Calculated properties

Task: estimate the r2SCAN+rVV10 result for one Pd atom on free-standing monolayer 1H-MoS2 with two neighbouring S vacancies in the upper face (where it lands from above) (remark: this method missed its lab check).
Answer: height above the sheet's mid-plane 1.91 Å

Task: estimate the rev-vdW-DF2 result for 1H-TaS2 monolayer, free-standing, with one top-side S point vacancy and one Al atom (landing site when arriving from above) (remark: the same calculation in r2SCAN+rVV10 missed its lab check).
Answer: height above the sheet's mid-plane 1.98 Å

Task: estimate the r2SCAN+rVV10 result for Cu adatom on free-standing O-doped 1H-WSe2 monolayer (one upper-face Se replaced by O) (landing site for approach from below) (remark: this method missed its lab check).
Answer: height above the sheet's mid-plane -2.99 Å

Q: What does r2SCAN+rVV10 give for free-standing monolayer h-BN with a Stone-Wales defect and one adsorbed W atom (in the ground-state configuration) (remark: the atom heals the defect)?
A: The height above the sheet's mid-plane is 2.73 Å, the Bader charge of W is 0.08 e, the Hirshfeld moment of W is 5.57 μB, the net spin moment is 6 μB, the shortest W-N distance is 2.73 Å and the shortest W-B distance is 3.07 Å.

Q: What does r2SCAN+rVV10 give for lone ruthenium atom on a free-standing one-layer 1H-WSe2 membrane with a top-side Se vacancy dimer (landing site when arriving from above) (remark: this method missed its lab check)?
A: The height above the sheet's mid-plane is 1.85 Å.

Task: estimate the r2SCAN+rVV10 result for one Li atom on free-standing single-layer 1T-PtSe2 with one Pt atom removed (landing site for approach from below) (remark: this method missed its lab check).
Answer: height above the sheet's mid-plane -1.82 Å

Task: estimate the r2SCAN+rVV10 result for lone manganese adatom on suspended monolayer 1H-WSe2 with a tungsten monovacancy (at the saddle point for penetration through the sheet).
Answer: height above the sheet's mid-plane 0.06 Å, Bader charge of Mn 0.97 e, Hirshfeld moment of Mn 2.71 μB, net spin moment 1 μB, shortest Mn-Se distance 2.42 Å and deformation energy of the sheet 0.23 eV

Task: estimate the r2SCAN+rVV10 result for Co (single atom) / free-standing 1L h-BN with one V_N (landing site for approach from below) (remark: this method missed its lab check).
Answer: height above the sheet's mid-plane -1.27 Å

Q: What does r2SCAN+rVV10 give for one He atom on free-standing monolayer 1H-MoS2 with two neighbouring S vacancies in the upper face (in its physisorption well on the upper side)?
A: The height above the sheet's mid-plane is 4.17 Å, the lateral distance from the defect's centre is 0.34 Å, the Bader charge of He is -0.01 e, the shortest distance from the guest He to the sheet's S is 3.54 Å, the shortest distance from the guest He to the sheet's Mo is 4.31 Å and the largest displacement of an atom of the sheet is 0.00 Å.

Q: What does r2SCAN+rVV10 give for one Sn atom on free-standing monolayer h-BN with a 21.8° tilt boundary of pentagons and heptagons, with N-N bonds (where it lands from below) (remark: this method missed its lab check)?
A: The height above the sheet's mid-plane is -2.11 Å.

Task: estimate the r2SCAN+rVV10 result for 1H-MoS2 monolayer, free-standing, with one top-side S point vacancy and one Mo atom (landing site for approach from below) (remark: this method missed its lab check).
Answer: height above the sheet's mid-plane -2.97 Å

Task: estimate the r2SCAN+rVV10 result for one bismuth atom on an unsupported 1T-phase PtS2 monolayer with one sulfur vacancy on the upper side (landing site for approach from below) (remark: this method missed its lab check).
Answer: height above the sheet's mid-plane -2.58 Å

Q: What does r2SCAN+rVV10 give for one Al atom on a free-standing 1H-MoS2 sheet with a MoS3 vacancy complex cut from the top side, three S neighbours of the missing Mo being absent (landing site for approach from below) (remark: this method missed its lab check)?
A: The height above the sheet's mid-plane is -1.06 Å.

Q: What does r2SCAN+rVV10 give for one gallium atom on an unsupported 1T-phase HfSe2 monolayer with one selenium vacancy on the upper side (landing site when arriving from above) (remark: this method missed its lab check)?
A: The height above the sheet's mid-plane is 2.23 Å.

Task: estimate the rev-vdW-DF2 result for 1H-TaS2 monolayer, free-standing, with one top-side S point vacancy and one Zr atom (landing site for approach from below) (remark: the same calculation in r2SCAN+rVV10 missed its lab check).
Answer: height above the sheet's mid-plane -2.54 Å

Task: estimate the r2SCAN+rVV10 result for In adatom on free-standing O-doped 1H-MoTe2 monolayer (one upper-face Te replaced by O) (landing site when arriving from above) (remark: this method missed its lab check).
Answer: height above the sheet's mid-plane 3.31 Å

Task: estimate the r2SCAN+rVV10 result for Ni adatom on a free-standing GaS monolayer containing a single top-layer S vacancy (landing site when arriving from above) (remark: this method missed its lab check).
Answer: height above the sheet's mid-plane 2.49 Å

Q: What does r2SCAN+rVV10 give for one Fe atom on a free-standing 1H-WS2 sheet with a WS3 vacancy complex cut from the top side, three S neighbours of the missing W being absent (landing site when arriving from above) (remark: this method missed its lab check)?
A: The height above the sheet's mid-plane is -0.22 Å.

Task: estimate the r2SCAN+rVV10 result for one Fe atom on a free-standing 1H-WSe2 sheet with a WSe3 vacancy complex cut from the top side, three Se neighbours of the missing W being absent (at the saddle point for penetration through the sheet) (remark: the top is a crossing of two electronic states).
Answer: height above the sheet's mid-plane 0.01 Å, Bader charge of Fe 0.58 e, Hirshfeld moment of Fe 3.04 μB, net spin moment 4 μB, shortest Fe-Se distance 2.37 Å and shortest Fe-W distance 2.70 Å

Task: estimate the r2SCAN+rVV10 result for lone antimony adatom on suspended monolayer 1H-WSe2 with a tungsten monovacancy (landing site for approach from below) (remark: this method missed its lab check).
Answer: height above the sheet's mid-plane -2.74 Å

Task: estimate the r2SCAN+rVV10 result for one Ti atom on free-standing monolayer 1T-PtS2 with one S vacancy in the upper face (at the transition state for passing through) (remark: the top is a crossing of two electronic states).
Answer: height above the sheet's mid-plane -1.95 Å, Bader charge of Ti 1.49 e, shortest Ti-S distance 2.26 Å, shortest Ti-Pt distance 2.74 Å and deformation energy of the sheet 1.66 eV

Q: What does r2SCAN+rVV10 give for 1H-MoS2 monolayer, free-standing, with one top-side S point vacancy and one Nb atom (landing site for approach from below) (remark: this method missed its lab check)?
A: The height above the sheet's mid-plane is -2.97 Å.

Task: estimate the rev-vdW-DF2 result for one Mo atom on free-standing monolayer 1H-TaS2 with O in place of one S of the upper face (where it lands from above) (remark: the same calculation in r2SCAN+rVV10 missed its lab check).
Answer: height above the sheet's mid-plane 1.81 Å

Q: What does r2SCAN+rVV10 give for 1H-MoTe2 monolayer, free-standing, with one top-side Te point vacancy and one Ir atom (landing site when arriving from above) (remark: this method missed its lab check)?
A: The height above the sheet's mid-plane is 1.22 Å.